Simulation summary

NbTe4Zr (P-3m1), vanadium substitutional on Nb, 1 in 4 by BEEF-vdW -> DOS within ~0.4 eV of E_F 0.518 states/eV per atom, spin polarisation near the Fermi level 10.26 %, total spin magnetic moment of the cell 2.671 μ_B, maximum site-projected spin moment 1.906 μ_B
CuGe3Pt4Y2 (P-4m2), neutral Pt self-interstitial, 30-atom cell by DFT (LDA) -> DOS within ~0.4 eV of E_F 0.429 states/eV per atom
Ba4GeP (Fddd), neutral missing Ge atom, 24-atom cell by DFT (r2SCAN) -> DOS within ~0.4 eV of E_F 0.672 states/eV per atom
TaGe2 (P3212) by optB88-vdW -> DOS within ~0.4 eV of E_F 0.320 states/eV per atom
GeNiPd (P4/nmm), In substitutional on Pd, 25% In by AM05 -> DOS within ~0.4 eV of E_F 0.489 states/eV per atom
In2Ir2O7 (Fd-3m) by hybrid DFT (HSE06) -> DOS within ~0.4 eV of E_F 0.452 states/eV per atom
AlMg6Zn (C2/m) by DFT (PBEsol) -> DOS within ~0.4 eV of E_F 0.381 states/eV per atom
Mo3ReS4Se4 (Pmm2), neutral missing Se atom (next to 3 Mo), 24-atom cell by HSE06+D3(BJ) -> DOS within ~0.4 eV of E_F 0.218 states/eV per atom